Calculated properties

monoclinic Ti4SnS10 (titanium tin sulfide) in C2/m, (001)-plane biaxial strain: +3.6% by rev-vdW-DF2 -> energy relative to the unstrained cell 13.03 meV/atom, mean in-plane stress, positive in tension 2.850 GPa
CuAgSi4N6 in P-6m2 by DFT-HSE06 -> computed smallest direct gap 1.395 eV